DFT results

monoclinic hafnia, Ba incorporated on the Hf sublattice next to Ta incorporated on the Hf sublattice, charge -2, spin 1/2, about C1 symmetry, nucleus: O with 1 Ta at 2.06 Å and 2 Hf at 2.08 to 2.14 Å, 2.06 Å from the atom with the most spin by DD-PBE0 on HSE06 geometries -> isotropic hyperfine parameter a for ¹⁷O 3.50 MHz, uniaxial hyperfine constant b of the oxygen-17 nucleus (A∥ = a + 2b) -3.47 MHz, ¹⁷O quadrupolar coupling constant C<sub>Q</sub> 2.02 MHz, spin density integrated over the atom's Voronoi cell 0.037 electrons